Q: What does PBEsol+D3 give for SbTeCl in P6₃mc?
A: The theoretical minimum direct band gap is 0.834 eV.

Task: estimate the DD-r2SCANH result for ZrSi₅C₆ in R3.
Answer: theoretical minimum direct band gap 2.949 eV

Q: What does DSH give for Co4P4SeS3 in R3 (-1.2% biaxial strain in the (10-10) plane)?
A: The theoretical minimum direct band gap is 2.440 eV.

Task: estimate the HSE result for CuAl₃P₂Se₂ in P4̄m2 (under biaxial strain of +1% in the (001) plane).
Answer: theoretical minimum direct band gap 1.921 eV

Task: estimate the DSH result for Na₃TeF in Pm3̄m.
Answer: theoretical minimum direct band gap 4.343 eV

Q: What does r²SCAN give for TiGeO₄ in P2₁/c?
A: The theoretical minimum direct band gap is 1.951 eV.

Q: What does r2SCANh give for Cr2S3Se in P3m1 (at 4 GPa)?
A: The theoretical minimum direct band gap is 1.063 eV.

Task: estimate the M05-2X result for GaAl₃PAs₃ in Amm2.
Answer: theoretical minimum direct band gap 4.048 eV

Q: What does r²SCAN give for Y4InGaN6 in P2/m (on the lattice of Sc4InGaN6)?
A: The theoretical minimum direct band gap is 1.370 eV.

Q: What does HISS give for ZnHg3Te4 in Amm2?
A: The theoretical minimum direct band gap is 0.819 eV.

Task: estimate the HSE result for LuCN₂F in Cmcm.
Answer: theoretical minimum direct band gap 4.246 eV

Task: estimate the r2SCAN0 result for Cs₂KAlCl₆ in Fm3̄m.
Answer: theoretical minimum direct band gap 7.366 eV